Formula; Symmetry; Case; Functional; Remark; Result
surface decomposition of SiH₂I* to SiH₂* + I* on the Si termination of NbSi₂(101̄2); -; -; harmonic transition-state theory on optB88-vdW//rev-vdW-DF2; "the same calculation in rev-vdW-DF2 missed its lab check on barriers; the saddle has no imaginary mode on a rigid slab"; log10 of the backward rate constant in site⁻¹ s⁻¹ at 300 °C and unit coverages 8.0
wurtzite ZnO; P63mc; interstitial H, charge +1, C3v symmetry, local vibrational mode: the 3rd highest of 3, mostly of atoms other than the defect's H, in a phonon gap; HSE06 at r²SCAN's lattice; its lab check passed, but had no case like this; vibrational frequency in the harmonic approximation 342 cm-1
strontium–silver neutral-atom pair in isolation; -; lowest electronic state found, relative to the separate atoms; scalar-relativistic LDA; not checked against measurements; "pair interaction energy at an interatomic distance of 1.3 Å 52.27 eV; pair interaction energy at an interatomic distance of 1.4 Å 34.08 eV; pair interaction energy at an interatomic distance of 1.5 Å 22.22 eV; pair interaction energy at an interatomic distance of 1.6 Å 14.30 eV; pair interaction energy at an interatomic distance of 1.8 Å 5.559 eV; pair interaction energy at an interatomic distance of 2 Å 1.592 eV"
2H-MoSe2 (P63/mmc) with Nb on 4.17% of the Mo sites (6.7×10²⁰ cm⁻³); -; bulk layered crystal, periodic array of neutral dopants, at the undoped r2SCAN+rVV10 lattice, no spin-orbit coupling; r²SCAN on r²SCAN+rVV10 geometries; not checked against measurements; free holes per dopant 1
Mo (molybdenum); Im3̄m; He–vacancy complex; PBEsol on rescaled r²SCAN geometries; not checked against measurements; "log10 of the vacancy-to-host-atom ratio at which half of the helium is trapped at 100 °C -47.6; log10 of the vacancy-to-host-atom ratio at which half of the helium is trapped at 400 °C -26.1; log10 of the vacancy-to-host-atom ratio at which half of the helium is trapped at 800 °C -16.2"
one Al atom on free-standing monolayer h-BN with a single B vacancy, at 6% biaxial tension; -; -; rev-vdW-DF2 on r²SCAN+rVV10 geometries; the same calculation in r2SCAN+rVV10 missed its lab check; "E_ads at the most favorable site, referenced to the isolated atom, positive for binding 11.87 eV; energy at the most stable site relative to an adatom on the pristine sheet -11.38 eV"
CH₂OH* fragmentation step giving CH₂* + OH* on a θ-CuAl₂(001) slab terminated by Al; -; -; rev-vdW-DF2; this method missed its lab check; forward activation barrier from the adsorbed reactant 0.55 eV
NiSi (nickel monosilicide); Pnma; MnP-type structure, axes b < a < c, in biaxial tension in (010), equal strains in the plane, free along its normal; r2SCAN; not well converged with the k-mesh, so an early peak may not be real; "average in-plane true stress at 0.8% biaxial strain 1.02 GPa; average in-plane true stress at 2% biaxial strain 2.59 GPa; average in-plane true stress at 2.5% biaxial strain 3.09 GPa; average in-plane true stress at 2.8% biaxial strain 2.98 GPa; average in-plane true stress at 3% biaxial strain 2.88 GPa; average in-plane true stress at 3.5% biaxial strain 2.94 GPa"
yttrium- and scandium-doped Pca2_1 ZrO₂ with the two dopants on 6.25% and 6.25% of the cation sites respectively and 3.12% of the O sites vacant for charge compensation; -; stress-free, one quasi-random Zr28Y2Sc2O62 cell; r²SCAN+rVV10; a more distorted form of the stress-free polar phase is lower; "effective CN of Y 6.6; mean interatomic distance from Y to its bonded neighbors 2.280 Å; effective CN of Zr 6.5; mean interatomic distance from Zr to its bonded neighbors 2.140 Å; effective CN of Sc 6.1; mean interatomic distance from Sc to its bonded neighbors 2.124 Å"
wurtzite gallium mononitride; P6₃mc; W at an interstitial site (Wᵢ), net spin 2 μB at charge +2 and 1 μB at charge +1, in a metastable form at charge +1; r2SCAN; such values missed their lab check; "reorganization energy in charge state +2, from the optimized geometry of charge state +1 0.54 eV; Huang–Rhys factor in charge state +2, starting from the geometry of charge state +1 17; effective phonon frequency ħΩ for charge state +2 in the +2/+1 configuration coordinate diagram 25 meV; effective phonon frequency ħΩ for charge state +1 in the +2/+1 configuration coordinate diagram 24 meV; emission linewidth at 0 K for hole capture by the +1 charge state 0.36 eV"
amorphous Si₃N₄ film surface with NH₂ and NH site densities of 4.3 and 4.3 nm⁻², respectively; -; reaction N-H* + Si(nPr)Cl3 → N-Si(nPr)Cl2* + HCl (Si(nPr)Cl3 = trichloro(propyl)silane), 1.16 nm² cell; r²SCAN+rVV10; "its edge-sharing tetrahedra may be unusually reactive; one patch of a glass that a learned potential made; the slab has a lower form"; d(Si–N) of the new bond in the product 1.69 Å
monoclinic HfO2(010) between TiN(001) electrodes with 3.7 more O per nm²; -; "N atom (bonded to 5 Ti at 2.02 to 2.13 Å; 2.7 Å from the defect's centre; 2.3 Å into the electrode from the electrode's outer plane) at Si on Ti's site (0.4 Å outside the electrode's outer plane) in a stack"; PBEsol ΔSCF on r²SCAN geometries; "atoms' shifts narrowly missed their lab check; one small model of the interface"; "N 1s CEBE (zero at EF, scale calibrated to one measured line) 396.87 eV; N 1s core-electron binding energy (CEBE) minus its mean inside the electrode without the defect -0.50 eV; initial-state N 1s CLS vs. the mean electrode-interior line without the defect -0.48 eV; screening term of ΔBE(N 1s) vs. avg. BE inside the electrode without the defect -0.02 eV"
AuCu₃; Pm3̄m; γ-line for a rigid shift of 1/2[11̄0] on the (111) plane, between atomic planes 2.19 Å apart, under 2% compressive biaxial strain in the plane; LDA on r²SCAN geometries; not checked against measurements; γ_usf, relaxed parallel as well as perpendicular to the slip plane 293 mJ/m²
Cl-covered Ge(110); -; "reaction GeH4(g) + Cl* → H* + GeH3Cl(g) (exchange with a surface group; the two bonds swap partners) at a surface Ge atom, 1.36 nm² cell"; transition-state theory on RPBE//r²SCAN+rVV10; "not checked against measurements; includes the strain of a crowded layer"; "decadic logarithm of the rate per available site in 1/s, from the gas phase over the barrier, at 1 Torr and 300 °C -18.8; decadic logarithm of the rate per available site in 1/s, from the gas phase over the barrier, at 1 Torr and 400 °C -15.6; decadic logarithm of the rate per available site in 1/s, from the gas phase over the barrier, at 1 Torr and 500 °C -13.1"
bixbyite diindium trioxide; -; vacancy–C complex (VO–CO), in the lowest form on its migration path; HSE06; "depends on the cell's size; a rival form or path lies close; not checked against measurements"; defect relaxation volume for q = 0 8.9 Å^3
CuAu-I ordered InGaAs2; P-4m2; vacancy of As next to a vacancy of In, an ordered alloy, in its lowest form at each charge; HSE06; "it may have changed its form; not checked against measurements"; strain-induced shift in formation energy under +2% in-plane biaxial strain on (001), q = +1, EF = E_VBM 13 meV